Calculated properties

dehydrated amorphous SiO$_2$ surface exposing strained silicon atoms and bearing 1.4 free OH groups per square nanometer, B atom (in BCl2; bonded to 2 Cl, and to O of the surface) of reacted BCl3 (split into BCl2 (on O) and Cl (on Si)), coverage 0.69 per nm² by r2SCAN ΔSCF on r2SCAN+rVV10 geometries (remark: not checked against measurements; one small patch, and a learned potential made the glass; the surface is metastable, as it has a lower form; other products may be lower) => core-level B 1s binding-energy shift (relative to B bonded to 3 Cl in gaseous BCl3) -0.72 eV, initial-state part of the B 1s shift (relative to B bonded to 3 Cl in gaseous BCl3) -0.21 eV, final-state (screening) part of the B 1s shift (relative to B bonded to 3 Cl in gaseous BCl3) -0.51 eV